Simulation summary

gaseous GaH(NMe2)2⁻, doublet, anion of: bis(dimethylamido)hydridogallium by ωB97X-D3(BJ) (remark: the ion is at best metastable) → Hirshfeld spin population per dimethylamido ligand (lowest value) 0.10, max Hirshfeld ρ_spin (one NMe2 ligand) 0.12